According to DFT-HSE06, CaO2 (Cmcm) (remark: doubtful: it includes the strain energy of another functional's geometry) has an energy relative to the Immm structure of 42.16 meV/atom.